InBP₂ (#115), Sn_{In} defect, 1 in 8
functional: r2SCAN
remark: doubtful: it includes the strain energy of another functional's geometry
ΔE_sub: 1.31 eV

fcc Pd, Ag_{Pd} defect, 1 in 27
functional: PBE
ΔE_sub: -0.04 eV

ordered Si₀.₅Ge₀.₅ (#45), As_{Ge} defect, 1 in 16
functional: PET-MAD-S 1.6 (machine-learned potential)
ΔE_sub: -0.09 eV

ordered SrZr₀.₅Ti₀.₅O₃ (#87), Bi_{Zr} defect, 1 in 4
functional: PET-OMat-S (machine-learned potential)
ΔE_sub: 8.31 eV